Calculated properties

| compound | symmetry | theory | result |
|---|---|---|---|
| ScPtGaAl | C2/m, monoclinic | DFT-r2SCAN | 44 component of the elastic stiffness tensor in Voigt notation 95.3 GPa; 55 component of the elastic stiffness tensor in Voigt notation 72.1 GPa; 66 component of the elastic stiffness tensor in Voigt notation 51.1 GPa; 15 component of the elastic stiffness tensor in Voigt notation -2.1 GPa; 25 component of the elastic stiffness tensor in Voigt notation 6.4 GPa; 35 component of the elastic stiffness tensor in Voigt notation 1.8 GPa |
| Sr$_4$Nb$_2$O$_9$ | C2/c, monoclinic | DFT-HSE06 | calculated electronic band gap 4.53 eV |
| Sc3PTe2 | C2/m | DFT-r2SCAN | bare plasma frequency ω$_{pl}$ 2.93 eV; root mean square (RMS) electron velocity on the Fermi surface 3.62 ×10⁵ m/s; bulk resistivity × electron mean free path 21.6 ×10⁻¹⁶ Ω m²; lowest plasma frequency ω$_p$ 2.07 eV; largest principal plasma frequency 3.35 eV; ρλ product along the best axis 16.7 ×10⁻¹⁶ Ω m² |
| YZn3Mn4O12 | Im-3 | r²SCAN+U | mean Bader charge on yttrium atoms 2.26 e; mean Bader charge on zinc atoms 1.38 e; mean Bader charge on manganese atoms 1.97 e; mean Bader charge on oxygen atoms -1.19 e |
| VB$_4$O$_7$ | Cmcm, orthorhombic | r²SCAN+U | density of states effective mass for electrons 6.8 mₑ; effective density of states for electrons at T = 300 K 4.4e+20 per cm³; energy separation to the next conduction band of the same spin 0.00 eV; valence band DOS mass 19 mₑ; N$_V$ (300 K) 2.1e+21 per cm³; splitting between the top valence band and the next same-spin band 0.02 eV |
| C$_4$H$_3$NO$_3$ | P2$_1$/c, monoclinic | DFT-HSE06 | calculated E$_g$ (direct) 4.40 eV; bandgap calculated with spin–orbit coupling (SOC) 4.20 eV |
| Ta$_4$NbMn$_5$ | P4/mmm, tetragonal | DFT-r2SCAN | EFG V$_{zz}$ (Nb) -0.28 ×10²¹ V/m²; Nb quadrupolar asymmetry parameter η$_Q$ 0.00; magnitude of the Nb quadrupole coupling constant 2.18 MHz; maximum niobium nuclear quadrupole resonance (NQR) frequency 0.363 MHz |
| ZrTi$_2$Rh$_3$ | P4/mmm, tetragonal | DFT-r2SCAN | imaginary part of the dielectric constant due to interband transitions at 0.5 eV 67; imaginary part of the dielectric constant due to interband transitions at 0.75 eV 58; imaginary part of the dielectric constant due to interband transitions at 1 eV 39; imaginary part of the dielectric constant due to interband transitions at 1.25 eV 36; imaginary part of the dielectric constant due to interband transitions at 1.5 eV 30; imaginary part of the dielectric constant due to interband transitions at 2 eV 19 |